First-principles data

RuNiGe₂ in No. 11, (001) face, 6.3 Å thin film by PBEsol -> E_vac − EF 4.67 eV
MoRuAl₄ in No. 65, (100) face, 9.1 Å thin film by r2SCAN+rVV10 -> E_vac − EF 4.46 eV